DFT results

amorphous In-Ga-Zn oxide (In:Ga:Zn = 2:1:3), O atom (bonded to 3 In and 1 Zn; 3.27 Å from the defect) at an O vacancy (charge 0; the missing O was bonded to 2 In and 2 Zn; nearest metals Zn at 1.4 Å, In at 1.8 Å, Zn at 1.9 Å, In at 2.5 Å and In at 3.5 Å) | LAK on r2SCAN geometries (remark: such values missed their lab check; a learned potential made the glass) | ¹⁷O quadrupole coupling constant (C_Q) 1.23 MHz